Calculated properties

- MgPtZn in Amm2, #38: r2SCAN meta-GGA density of states within about 0.2 eV of the Fermi energy 0.258 states/eV per atom, directionally averaged bare plasma frequency 6.136 eV, direction-averaged ρλ 12.94 10⁻¹⁶ Ω m²
- NiAu2CuSn2 in Immm, +2.25% uniaxial strain along [001]: vdW-DF2 density of states within about 0.2 eV of the Fermi energy 0.541 states/eV per atom